Calculated properties

## BaCa(O2)2 [P4/mmm]
r2SCAN results
formation enthalpy: -1.96 eV atom⁻¹

## chalcopyrite ZnGeP2 [I-42d]
HSEsol results
formation enthalpy: -0.27 eV atom⁻¹
measured: formation enthalpy -96.7 kJ/mol

## LiI [P63mc]
r²SCAN+rVV10 results
formation enthalpy: -1.36 eV atom⁻¹
measured: LiI (cubic, Fm-3m): formation enthalpy -271 kJ/mol, or -1.4 eV/atom

## In2TeO6 [P321]
r2SCAN results
formation enthalpy: -1.58 eV atom⁻¹

## Sn2NaTe3 [Pnma]
r²SCAN+rVV10 results
formation enthalpy: -0.48 eV atom⁻¹

## Cs3Cu2Br6 [I4/mmm]
r2SCAN results
formation enthalpy: -1.30 eV atom⁻¹

## Ga31SbO48 [P1]
r²SCANh results
formation enthalpy: -1.98 eV atom⁻¹

## C4P2F12 [P-1]
r²SCAN+rVV10 results
formation enthalpy: -1.54 eV atom⁻¹

## Ho2PSe [Pmmn]
r2SCAN results
formation enthalpy: -2.04 eV atom⁻¹

## NbB3 [C2/c]
r²SCAN+rVV10 results
formation enthalpy: -0.53 eV atom⁻¹

## Na3MoO4 [P2/c]
r²SCAN+U results
formation enthalpy: -1.99 eV atom⁻¹

## Sr2BeO3 [C2/c]
r²SCAN+rVV10 results
formation enthalpy: -2.95 eV atom⁻¹

## Ca6Pt2N [P21/c]
r2SCAN results
formation enthalpy: -0.82 eV atom⁻¹

## Cd4HgS5 [R3m]
HSE06 results
formation enthalpy: -0.67 eV atom⁻¹

## Na2O [Fm-3m]
r²SCAN+rVV10 results
formation enthalpy: -1.38 eV atom⁻¹
measured: formation enthalpy -99.4 kcal/mol (anti-fluorite, 298 K)

## TiHf5N6 [C2/m]
r2SCAN results
formation enthalpy: -1.88 eV atom⁻¹

## Ta4Bi8Y3LuO28 [P2/m]
r²SCANh results
formation enthalpy: -2.45 eV atom⁻¹

## Ti8RhGa7F48 [P-1]
r²SCAN+U results
formation enthalpy: -3.23 eV atom⁻¹

## Pr4Te3Se [R-3m]
r2SCAN results
formation enthalpy: -1.79 eV atom⁻¹

## TaHf4ScGe4 [P4/m]
r2SCAN results
formation enthalpy: -0.72 eV atom⁻¹

## Gd2OS2 [Pnma]
r2SCAN results
formation enthalpy: -2.88 eV atom⁻¹

## AuReNb6 [Pm-3]
r2SCAN results
formation enthalpy: -0.18 eV atom⁻¹

## Ni3BaSi2 [P63/mmc]
PBEsol results
formation enthalpy: -0.54 eV atom⁻¹

## YCa [R-3m]
r²SCAN+rVV10 results
formation enthalpy: 0.05 eV atom⁻¹